Computed values

* rhombohedral GaInZnO₄ (R3m, No. 160), Mn dopant on an In site, ordered model, q = +1, spin moment 3 μ_B, without phonon-carrier scattering, n_def = 1×10²⁰ cm⁻³: r²SCAN + T-matrix and Boltzmann transport (remark: this method missed its lab check on dopants that give free carriers; the defect's scattering is probably a little low; leaves out scattering by the defect's spin or reorientation; the change in the bonds probably reaches beyond the atoms calculated; the real, disordered material conducts heat much less well) average phonon-defect scattering rate at 0.5 THz 0.012 ns⁻¹, average phonon-defect scattering rate at 1 THz 0.19 ns⁻¹, average phonon-defect scattering rate at 1.5 THz 1.0 ns⁻¹, average phonon-defect scattering rate at 2 THz 3.0 ns⁻¹, average phonon-defect scattering rate at 3 THz 40 ns⁻¹, average phonon-defect scattering rate at 4 THz 52 ns⁻¹